## AgBaLaO6Te (space group No. 216)
r2SCAN meta-GGA results
density: 6.905 g/cm³
mean distance to the nearest neighbour: 2.161 Å
lattice constant a: 8.361 Å
mean distance from the Ag site to its 6 nearest neighbours: 2.263 Å

## PbZrO3 (space group P4mm), +2% biaxial strain in the (001) plane, other dimensions held
r2SCAN+rVV10 results
hole mass (harmonic mean over directions): 0.642 m_e

## MgO6Sn2Zn (space group No. 146)
rigid-ion Morse (force field) results
shear modulus (Hill average): 64.33 GPa
Young's modulus (Hill average): 168.8 GPa
elastic constant C11: 288.2 GPa
elastic constant C12: 115.1 GPa
elastic constant C13: 81.43 GPa
elastic constant C33: 228.0 GPa

## SnBi2Te4 (space group I-4m2)
GFN1-xTB (tight binding) results
volume: 30 Å³/atom